DFT results

Crystal, Space group, Case, Method, Surface energy [J/m²]
hexagonal Zn4HfMg (10-12) surface, "P6/mmm, no. 191", Zn termination above Zn and MgHf, DFT-r2SCAN, 1.39